gadolinium aluminate perovskite
functional: DFT-r2SCAN
remark: without LO-TO splitting
ω_max(Γ): 746 cm⁻¹

ZnFeCrO4 spinel [Imma]
functional: r2SCAN+U
remark: without LO-TO splitting
ω_max(Γ): 674 cm⁻¹

NiIrSbO6 [P42nm]
functional: r2SCAN+U
remark: without LO-TO splitting
ω_max(Γ): 780 cm⁻¹

Ru2Si [Pnma]
functional: DFT-r2SCAN
remark: without LO-TO splitting
ω_max(Γ): 390 cm⁻¹